DFT results

According to DFT-r2SCAN, ZnInAsTe (Pmm2) (temperature: 300) has a c-axis lattice thermal conductivity at 300 K from the Boltzmann transport equation with r2SCAN of 7.82 W/(m·K).

At the r²SCAN+rVV10 level, InGeSe (R-3m) shows a c-axis lattice thermal conductivity at 300 K from the Boltzmann transport equation with r2SCAN of 1.93 W/(m·K), a κ-weighted median phonon MFP (r2SCAN, BTE, 300 K) of 94.8 nm, a τ_4ph⁻¹/τ_tot⁻¹ for heat-carrying modes (r2SCAN-BTE, T = 300 K) of 12.9 % and a gain in phonon thermal conductivity at 300 K on removing isotope scattering (r2SCAN with a dispersion correction) of 4.5 %.

According to DFT-r2SCAN, Ba2In2O5 (Ima2) (temperature: 300, grain: 5) has a c-axis lattice thermal conductivity at 300 K from the Boltzmann transport equation with r2SCAN of 2.94 W/(m·K).

According to r²SCAN+rVV10, AgCuZnSiTe4 (I-4) (temperature: 300) has a c-axis lattice thermal conductivity at 300 K from the Boltzmann transport equation with r2SCAN of 3.09 W/(m·K).

At the DFT-r2SCAN level, Cu2ZnGeSe4 (I-4) (temperature: 300) shows a c-axis lattice thermal conductivity at 300 K from the Boltzmann transport equation with r2SCAN of 6.36 W/(m·K). Experimentally, Cu2ZnGeSe4 (phase not stated) has a thermal conductivity of 3.21 W/(m K) (300 K).

According to DFT-r2SCAN, Mg3SeS2 (C2/c) (temperature: 300) has a c-axis lattice thermal conductivity at 300 K from the Boltzmann transport equation with r2SCAN of 5.13 W/(m·K).